formula & space group & case & theory & work function [eV] \\
\hline
Gd2 Ge3 Zn6 & P-62m, hexagonal & (11-21) face, terminated by a half layer of Zn over 4 Zn & r²SCAN & 3.89 \\
C12 La21 Mn8 Sb7 & Fm-3m, cubic & (111) face, terminated by La over Mn & r²SCAN & 2.70 \\
ZrCuGa2 & P4/mmm & (100) surface, ending in CuGa over ZrGa & r²SCAN & 4.19 \\
Ca3 Ir3 Zn1 & Cmcm, orthorhombic & (001) face, terminated by CaIr over Ca & r²SCAN & 3.05 \\